DFT-LDA predicts that (Sr, Sn)-codoped w-AlN with Sr on 12.5% and Sn on 12.5% of cation sites (stress-free, one quasi-random Al36Sr6Sn6N48 cell) has a static dielectric constant in the c-plane, strain-clamped of 10.09 and a clamped static relative permittivity along the c axis of 11.21.
DFT (PBEsol) gives (Zn, Zr)-codoped w-Al0.75Sc0.25N with Zn on 8.33% and Zr on 8.33% of cation sites (stress-free, one quasi-random Al28Sc12Zr4Zn4N48 cell) a static dielectric constant in the c-plane, strain-clamped of 10.65 and a clamped static relative permittivity along the c axis of 15.59.
DFT (PBEsol) gives wurtzite Al0.75Sc0.25N with Ge on 6.25% of the cation sites and compensating vacancies on 2.08% of the cation sites (stress-free, one quasi-random Al32Sc12Ge3N48 cell) a static dielectric constant in the c-plane, strain-clamped of 9.89 and a clamped static relative permittivity along the c axis of 13.08.
r²SCAN+rVV10 predicts that (Zn, Hf)-codoped w-AlN with Zn on 16.7% and Hf on 16.7% of cation sites ((0001) film at +2% biaxial strain, one quasi-random Al32Zn8Hf8N48 cell) (remark: not checked against measurements) has a static dielectric constant in the c-plane, strain-clamped of 9.84 and a clamped static relative permittivity along the c axis of 14.09.
r²SCAN+rVV10 gives wurtzite GaN with Sc on 41.7% of the cation sites ((0001) film at -3% biaxial strain, one quasi-random Ga28Sc20N48 cell) (remark: not checked against measurements) a static dielectric constant in the c-plane, strain-clamped of 10.50 and a clamped static relative permittivity along the c axis of 12.04.
DFT (PBEsol) predicts that (Na, Ga)-codoped w-ZnO with Na on 4.17% and Ga on 4.17% of cation sites (stress-free, one quasi-random Zn44Na2Ga2O48 cell) (remark: not checked against measurements) has a static dielectric constant in the c-plane, strain-clamped of 9.79 and a clamped static relative permittivity along the c axis of 10.68.
DFT-LDA gives (Zn, Si)-codoped w-GaN with Zn on 4.17% and Si on 4.17% of cation sites (stress-free, one quasi-random Ga44Zn2Si2N48 cell) (remark: not checked against measurements) a static dielectric constant in the c-plane, strain-clamped of 9.80 and a clamped static relative permittivity along the c axis of 10.78.
HSE06 hybrid DFT predicts that wurtzite-structure GaN with 25% of its cation sites occupied by La (stress-free, one quasi-random Ga36La12N48 cell) (remark: not checked against measurements) has a static dielectric constant in the c-plane, strain-clamped of 13.73 and a clamped static relative permittivity along the c axis of 16.20.